Computed values

Cd2BiSbGa2S8 (#5) by PBE+D4 (remark: doubtful: it includes the strain energy of another functional's geometry) => formation energy referenced to the I-4 phases of CdBiGaS4 and CdSbGaS4 0.400 meV atom⁻¹